ordered Mg$_{0.5}$Zn$_{0.25}$Cd$_{0.25}$Te (Pm, no. 6) / DFT-PBEsol / enthalpy of mixing ΔH$_{mix}$ from the R3m end members MgCdTe$_{2}$ and MgZnTe$_{2}$: 1.770 meV per atom
ordered Mg$_{0.5}$Zn$_{0.375}$Cd$_{0.125}$Te (R3m, no. 160) / DFT-r2SCAN (remark: doubtful: it includes the strain energy of another functional's geometry) / enthalpy of mixing ΔH$_{mix}$ from the R3m end members MgCdTe$_{2}$ and MgZnTe$_{2}$: 1.998 meV per atom